Simulation summary

Crystal; Symmetry; Case; expt.; Method; Remark; Result
AlAs4Ga2In; Amm2; -; -; HISS; -; "Γ-point frequency of the computational cell's topmost phonon branch 366.5 cm-1; formation energy referenced to the Amm2 phases of In3AlAs4 and Ga3AlAs4 17.78 meV per atom"
AsCuMgPY; Cm; -; -; r2SCAN; -; "Γ-point frequency of the computational cell's topmost phonon branch 352.7 cm-1; formation energy referenced to the P3m1 phases of MgYCuP2 and MgYCuAs2 3.148 meV per atom"
BaCaScNbO6; F-43m; -; -; r2SCAN; -; Γ-point frequency of the computational cell's topmost phonon branch 843.0 cm-1
rubidium tin bromide; R-3c; -; -; HSE06; -; Γ-point frequency of the computational cell's topmost phonon branch 149.1 cm-1
CdF8Mg3; Immm; -; -; r2SCAN; -; "Γ-point frequency of the computational cell's topmost phonon branch 534.1 cm-1; formation energy referenced to the P42/mnm phases of MgF2 and CdF2 26.25 meV per atom"
AgAl4In2Li5Se12; I-4; -; -; PBEsol; -; "Γ-point frequency of the computational cell's topmost phonon branch 381.5 cm-1; formation energy referenced to the I-4 phases of Ag3InAl2Se6 and Li3InAl2Se6 -0.141 meV per atom; harmonic mean of the directional hole effective masses 2.646 mₑ"
SSe5Ti2Zr; Cm; -; -; r2SCAN+D3(BJ); -; Γ-point frequency of the computational cell's topmost phonon branch 322.8 cm-1
cubic perovskite barium titanate; -; -; -; rigid-ion Morse (force field); -; Γ-point frequency of the computational cell's topmost phonon branch 771.9 cm-1
nickel oxide; R-3m; [1-100] axis strained by -3%, remaining dimensions unchanged; unstrained NiO (NaCl type, rhombohedrally distorted, R-3m): ordered moment = 1.8 μB (for Ni); r2SCAN; -; "Γ-point frequency of the computational cell's topmost phonon branch 540.5 cm-1; maximum local spin moment 1.579 μB; E(ε) − E(0) 9.288 meV per atom; σ_uniaxial (tensile > 0) -11.32 GPa"
BaCaLi2Sb2; P-3m1; -; -; r2SCAN; -; Γ-point frequency of the computational cell's topmost phonon branch 376.8 cm-1
AuGaHf; F-43m; -; -; HSE06; -; Γ-point frequency of the computational cell's topmost phonon branch 196.2 cm-1
Co6LuScTi4; I4/mmm; -; -; PBEsol; doubtful: the cells may be in different spin or electronic states, so their differences needn't come from the stated change; Γ-point frequency of the computational cell's topmost phonon branch 299.1 cm-1
BaS4SnSr; Ama2; -; -; r2SCAN; -; "Γ-point frequency of the computational cell's topmost phonon branch 355.8 cm-1; formation energy referenced to the Ama2 phases of Sr2SnS4 and Ba2SnS4 -2.844 meV per atom"
Ag2CaS2Se2Si; C2; -; -; HSE06; -; "Γ-point frequency of the computational cell's topmost phonon branch 516.0 cm-1; formation energy referenced to the I222 phases of CaAg2SiSe4 and CaAg2SiS4 4.313 meV per atom"
Cl6CuPdRb2; Fm-3m; -; -; SevenNet-l3i5 (machine-learned potential); -; Γ-point frequency of the computational cell's topmost phonon branch 240.1 cm-1
manganese selenide; I-4m2; -; -; r2SCAN; -; "Γ-point frequency of the computational cell's topmost phonon branch 214.4 cm-1; maximum local spin moment 4.382 μB"
As3Ga4Sb; Cm; -; -; r2SCAN; -; "Γ-point frequency of the computational cell's topmost phonon branch 256.9 cm-1; formation energy referenced to the P63mc phases of GaAs and GaSb 29.75 meV per atom"
Pb4Se3Te; C2/m; -; -; HSE06; -; Γ-point frequency of the computational cell's topmost phonon branch 134.2 cm-1
AgAlGaLiS4; I-4; -; -; r2SCAN; -; "Γ-point frequency of the computational cell's topmost phonon branch 449.2 cm-1; formation energy referenced to the I-42m phases of LiAgAl2S4 and LiAgGa2S4 0.918 meV per atom"
Ag2MnS4Sn; I-42m; -; -; MACE-MPA-0 (machine-learned potential); -; Γ-point frequency of the computational cell's topmost phonon branch 356.1 cm-1
Ge2Si2Sn; Cm; -; -; PBEsol; -; "Γ-point frequency of the computational cell's topmost phonon branch 394.5 cm-1; formation energy referenced to the C2/m phases of SnSi4 and SnGe4 12.01 meV per atom"
As4Li6LuY; C2/m; -; -; HSE06; -; "Γ-point frequency of the computational cell's topmost phonon branch 468.2 cm-1; formation energy referenced to the P-3m1 phases of Li3YAs2 and Li3LuAs2 0.686 meV per atom"
AsO4Ta; Pnc2; -; -; PBEsol; -; Γ-point frequency of the computational cell's topmost phonon branch 815.9 cm-1
LiCuIn2Te3Se; Cm; -; -; HSE06; -; "Γ-point frequency of the computational cell's topmost phonon branch 344.6 cm-1; formation energy referenced to the I-42m phases of LiCuIn2Te4 and LiCuIn2Se4 6.913 meV per atom"
MgCdNb2S7; C2; -; -; PBEsol; -; Γ-point frequency of the computational cell's topmost phonon branch 439.1 cm-1
SiGe3O8; P1; -; -; r2SCAN; -; "Γ-point frequency of the computational cell's topmost phonon branch 1075 cm-1; formation energy referenced to the C2 phases of GeO2 and SiO2 6.678 meV per atom"
MoWIrCu; F222; -; -; MACE-MPA-0 (machine-learned potential); -; "Γ-point frequency of the computational cell's topmost phonon branch 225.9 cm-1; formation energy referenced to the I4/mmm phases of W2IrCu and Mo2IrCu 2.449 meV per atom"
InGaPAs; Pmn21; -; -; PET-OMat-S (machine-learned potential); -; Γ-point frequency of the computational cell's topmost phonon branch 335.4 cm-1
GeO8Sn3; Immm; -; -; r2SCAN; -; "Γ-point frequency of the computational cell's topmost phonon branch 800.7 cm-1; formation energy referenced to the P42/mnm phases of GeO2 and SnO2 35.13 meV per atom"
Ag3CuS4Tl4; I-42m; -; -; rVV10; -; Γ-point frequency of the computational cell's topmost phonon branch 217.2 cm-1
KCrO2; Cmcm; -; -; PBEsol; -; "Γ-point frequency of the computational cell's topmost phonon branch 576.0 cm-1; maximum local spin moment 2.466 μB"
AgAlCaTe3; P1; -; -; PBEsol; -; "Γ-point frequency of the computational cell's topmost phonon branch 320.6 cm-1; harmonic mean of the directional hole effective masses 0.440 mₑ"